Simulation summary

4H-SiC, Fe_i defect, 4H polytype, charge -1, spin 1/2, about C1 symmetry by hybrid DFT (HSE06) -> summed spin population Σρ(C) 0.07 electrons, summed spin population Σρ(Fe) 1.02 electrons, summed spin population Σρ(Si) -0.09 electrons